{"formula": "Cu2InSSe2", "sg": "No. 9", "case": "(010) surface, slab thickness = 11.7 Å", "xc": "HSE06", "calculated band gap [eV]": 0.00}
{"formula": "Mo2Se3Te3Ti", "sg": "No. 8", "xc": "rev-vdW-DF2", "calculated band gap [eV]": 0.00}
{"formula": "IrKS2", "case": "(11-20)-oriented film, about 11 Å thick, orientation given in the ordered crystal's axes, with rubidium in place of the outermost potassium", "xc": "HSE06", "calculated band gap [eV]": 1.38}
{"formula": "CaCl6CsMn", "sg": "No. 5", "case": "(100) surface, slab thickness = 6.9 Å", "xc": "HSE06", "calculated band gap [eV]": 2.30}
{"formula": "Co2Si3", "case": "(0001)-oriented film, about 9 Å thick, with aluminum in place of the outermost silicon", "xc": "TM", "calculated band gap [eV]": 0.00}
{"formula": "C2N3Zr5", "sg": "No. 139", "xc": "PBEsol", "calculated band gap [eV]": 0.00}
{"formula": "Al4GaIr", "sg": "No. 141", "xc": "HSE06", "calculated band gap [eV]": 0.00}
{"formula": "MgN8Si4Zn3", "sg": "No. 5", "xc": "PBEsol", "remark": "doubtful: it relaxed to a cell whose proportions differ from the given one's by over 8%", "calculated band gap [eV]": 3.17}
{"formula": "ordered HfAl2.5Ga0.5", "sg": "No. 21", "xc": "r2SCAN", "calculated band gap [eV]": 0.00}
{"formula": "Ni2Sn3", "case": "(0001)-oriented film, ~11 Å thick", "xc": "PBEsol", "calculated band gap [eV]": 0.00}
{"formula": "TaNb2Al", "sg": "P4/mmm", "case": "(110) surface, 11.9 Å film", "xc": "r²SCAN+SOC", "calculated band gap [eV]": 0.00}
{"formula": "CaH2PbO2Br2", "sg": "Cm", "case": "(010) surface, 7.8 Å film", "xc": "LDA", "calculated band gap [eV]": 3.28}